When triclinic Au2Rb2IBr5 in P1 is calculated with MS2 (remark: doubtful: it includes the strain energy of another functional's geometry), the RbAuI3–RbAuBr3 mixing energy (C2/m endmembers as reference) is -2.804 meV/atom.